cubic IrRh₃In₄ (space group #229); TM; formation enthalpy -0.4 eV/atom
Ga7AlN4P4 (space group P3m1); PET-OMat-S (machine-learned potential); formation enthalpy -0.3 eV/atom
Ca6HfSe7S (space group I4mm); MACE-MPA-0 (machine-learned potential); formation enthalpy -1.9 eV/atom
orthorhombic TaAg₂ (space group #63); SOGGA; formation enthalpy 0.4 eV/atom
monoclinic AgSbTe (space group #12); r²SCAN+D4+SOC; formation enthalpy 0.0 eV/atom
WRh4 (space group I4/mmm); GGA-PBEsol; formation enthalpy -0.1 eV/atom
ZrRuTe (space group F-43m); r²SCAN; formation enthalpy -0.8 eV/atom
tetragonal Y₂ScMg (space group #99); PET-OMat-S (machine-learned potential); formation enthalpy 0.0 eV/atom
hexagonal CaCuGe (space group #187); GGA-PBEsol; formation enthalpy -0.5 eV/atom
Zr4NiCu (space group I422); WC (remark: doubtful: it includes the strain energy of another functional's geometry); formation enthalpy -0.2 eV/atom
trigonal Cd₃Zn₃S₂Se₄ (space group #156); PET-OMat-S (machine-learned potential); formation enthalpy -0.7 eV/atom
orthorhombic AuLi (space group #51); BEEF-vdW (remark: doubtful: it relaxed to a cell whose proportions differ from the given one's by over 8%); formation enthalpy -0.6 eV/atom
trigonal AlAg₂InO₄ (space group #164); r²SCAN; formation enthalpy -1.6 eV/atom
Ba2LuPO6 (space group Fm-3m); GGA-PBEsol; formation enthalpy -2.9 eV/atom
monoclinic Ba₂Ga₃Si₃In₂ (space group #5); PET-OMat-S (machine-learned potential); formation enthalpy -0.2 eV/atom
monoclinic IrInO₄ (space group #14); GGA-PBEsol; formation enthalpy -1.1 eV/atom
tetragonal Ti₂Ru₃RhAl₂ (space group #123); r²SCAN+SOC; formation enthalpy -0.9 eV/atom
tetragonal Co₃NiGa₄Ge₄ (space group #121); r²SCAN (remark: not the ground state); formation enthalpy -0.2 eV/atom
hexagonal Zr₃PdCu₂Al₃ (space group #189); LDA; formation enthalpy -0.6 eV/atom
rhombohedral KSmTe₂ (space group #166); GGA-PBEsol; formation enthalpy -1.3 eV/atom
rhombohedral ScGaN₂ (space group #166); PET-OMAD-S (machine-learned potential); formation enthalpy -1.1 eV/atom
trigonal Ti₄V₂C₃ (space group #157); optB88-vdW; formation enthalpy -0.6 eV/atom
Au2Ag2SnSb (space group R3m); GGA-PBEsol; formation enthalpy 0.0 eV/atom
tetragonal MgNi₂Ga (space group #123); r²SCAN; formation enthalpy -0.3 eV/atom